DFT results

Q: What does AM05 give for CsLi2Br3 [P-4m2]?
A: The bulk elastic modulus is 16 GPa.

Q: What does PET-OMAD-S (machine-learned potential) give for ScAl3BN5 [R3m]?
A: The lowest Γ-point phonon frequency excluding acoustic modes (imaginary reported as negative) is -46.72 cm-1.

Task: estimate the HSE06 hybrid DFT result for hexagonal SrNiO3 [P63/mmc] (pressurized to 6 GPa).
Answer: (V − V_0)/V_0 -5.062 %

Task: estimate the r2SCAN+D3(BJ) result for WVS4 [Cmm2].
Answer: enthalpy of formation -1.01 eV atom⁻¹

Q: What does TM give for ReCr8 [I4/mmm] (remark: doubtful: it includes the strain energy of another functional's geometry)?
A: The enthalpy of formation is 0.04 eV atom⁻¹.

Task: estimate the r2SCAN meta-GGA result for γ-TeO2 [P212121] (-2% strain applied along the [001] axis).
Answer: effective mass of electrons 0.68 mₑ

Q: What does MACE-MPA-0 (machine-learned potential) give for Co2B3 [P63/mmc] (remark: doubtful: it relaxed to a cell whose proportions differ from the given one's by over 8%)?
A: The V/N is 7.9 Å3/atom.

Task: estimate the r2SCAN meta-GGA result for CdGe3Se2Te2 [R3m].
Answer: hole effective mass m_h* harmonically averaged over directions 0.260 mₑ

Task: estimate the DFT-LDA result for MgSc2SiSe6 [R-3].
Answer: hole effective mass m_h* harmonically averaged over directions 0.182 mₑ, arithmetic mean of the Voigt and Reuss shear moduli 28.93 GPa, Hill-averaged Young's modulus 73.28 GPa, elastic tensor component C11 80.43 GPa and elastic tensor component C12 25.66 GPa

Task: estimate the HSE06 hybrid DFT result for ordered Cd0.2Zn0.8S0.4Se0.6 [I-4m2].
Answer: enthalpy of formation -0.85 eV atom⁻¹

Task: estimate the r2SCAN meta-GGA result for Cr4MoN3 [P63/mmc].
Answer: V/N 10.6 Å3/atom

Task: estimate the r2SCAN meta-GGA result for Ge2MgSSe2 [P-3m1].
Answer: elastic tensor component C13 42.04 GPa, elastic tensor component C33 109.5 GPa, elastic tensor component C44 48.64 GPa, Poisson's ratio (Voigt–Reuss–Hill average) 0.235, polycrystalline longitudinal elastic wave velocity v_l 5.082 km s⁻¹ and transverse acoustic velocity v_T in polycrystalline form 2.990 km s⁻¹

Task: estimate the SevenNet-l3i5 (machine-learned potential) result for NbCoAl [P-62m] (remark: doubtful: it relaxed to a cell whose proportions differ from the given one's by over 8%).
Answer: arithmetic mean of the Voigt and Reuss shear moduli 32.79 GPa, Hill-averaged Young's modulus 93.05 GPa, elastic tensor component C11 246.8 GPa, elastic tensor component C12 170.7 GPa, elastic tensor component C13 186.1 GPa and elastic tensor component C33 185.5 GPa

Q: What does EAM (force field) give for Fe3PtPdNi7 [Pmmm] (remark: without LO-TO splitting)?
A: The maximum zone-center phonon frequency (no LO-TO splitting) is 303 cm-1.

Task: estimate the PET-OMat-S (machine-learned potential) result for WSn2O6 [P42/mnm].
Answer: arithmetic mean of the Voigt and Reuss shear moduli 79.78 GPa, Hill-averaged Young's modulus 209.4 GPa, elastic tensor component C11 226.8 GPa, elastic tensor component C12 157.2 GPa, elastic tensor component C13 136.4 GPa and elastic tensor component C33 391.6 GPa

Q: What does r2SCAN meta-GGA give for Pb2GeMgTe4 [Cmmm]?
A: The ρ is 6.796 g/cm3, the average nearest-neighbor distance is 3.125 Å, the a-axis lattice constant is 8.903 Å, the lattice parameter b is 12.56 Å, the cell parameter along the c axis is 4.464 Å and the average distance from the Mg site to its 6 nearest neighbors is 3.129 Å.